- indium phosphide (F-43m, #216), ordered substitutional alloy with Mg occupying 1/8 of the In sites, charge-neutral In7MgP8 cell with F-43m symmetry, sheared on the (111) plane in the [11-2] direction, remaining stresses relaxed to zero: r2SCAN meta-GGA volume change (at 21% shear strain) -1.6 %, volume change (at 24.5% shear strain) -2.2 %, volume change (at 28% shear strain) -2.9 %, volume change (at 31.5% shear strain) -3.7 %, volume change (at 35% shear strain) -4.6 %, volume change (at 36.8% shear strain) -5.2 %
- germanium telluride (R3m, #160), polar rhombohedral, (10-11) plane sheared in the [-12-10] direction, all other stresses relaxed to zero: r2SCAN meta-GGA volume change (at 5.7% shear strain) 0.3 %